crystal, space group, theory, result
NiSi2, Fm-3m, r²SCAN, Poisson's ratio (Voigt–Reuss–Hill average) 0.337; vL (polycrystal) 7.048 km/s; S-wave velocity of the polycrystalline material 3.494 km/s; Debye temperature (elastic) 496.2 K
CsRbCd2Sb2, P4mm, PBEsol, average volume per atom 34.4 Å³ per atom